Simulation summary

tetragonal Ca2CuAuO4 in P4/mmm, #123 by HSE06 hybrid DFT => bulk modulus B0 113 GPa
hexagonal SrPdZn4 in P-6m2, #187 by PET-OMat-S (machine-learned potential) => bulk modulus B0 65 GPa
orthorhombic KLu2F7 in Cmmm, #65 by SevenNet-0 (machine-learned potential) => bulk modulus B0 66 GPa
Mg2GeO4 in Imma by rigid-ion Morse (force field) => bulk modulus B0 162 GPa [measured: Mg2GeO4 (phase not stated): bulk modulus 179 GPa]
trigonal Ba2BO3Br in P-3m1, #164 by DFT (PBEsol) => bulk modulus B0 49 GPa
cubic Li2CuP in F-43m, #216 by PET-OMat-S (machine-learned potential) => bulk modulus B0 75 GPa
cubic In3Pb in Pm-3m, #221 by DFT (PBEsol) => bulk modulus B0 44 GPa
cubic ordered MgTe0.75Se0.25 in P-43m, #215 by DFT (PBEsol) => bulk modulus B0 39 GPa
monoclinic Ni4InSb in C2/m, #12 by HSE06 hybrid DFT => bulk modulus B0 153 GPa
rhombohedral CdGaAsSe in R3m, #160 by MACE-MPA-0 (machine-learned potential) => bulk modulus B0 49 GPa
KHBr2 in I4/mcm by PET-MAD-S 1.6 (machine-learned potential) => bulk modulus B0 14 GPa
Cs3O4F in I4/mmm by SevenNet-l3i5 (machine-learned potential) => bulk modulus B0 15 GPa
orthorhombic TiNbGe in Ima2, #46 by MACE-MPA-0 (machine-learned potential) => bulk modulus B0 177 GPa
rhombohedral Sr2AuP in R-3m, #166 by DFT (PBEsol) => bulk modulus B0 35 GPa
triclinic ordered Zn0.5Cd0.5SiP1.5As0.5 in P1, #1 by HSE06 hybrid DFT => bulk modulus B0 83 GPa
trigonal ordered Rb0.5Na0.5AgSe in P-3m1, #164 by PET-OMAD-S (machine-learned potential) => bulk modulus B0 33 GPa